DFT (r2SCAN) predicts that Fe on Ga's site next to interstitial Be in wurtzite GaN (P63mc) (charge +1, Cs symmetry, local vibrational mode: the 5th highest of 7, in a phonon gap) (remark: its lab check passed, but had no case like this) has an isotope shift of the harmonic wavenumber (¹⁵N in place of ¹⁴N at an N 1.79 Å from the defect's Be) of -3.7 cm-1.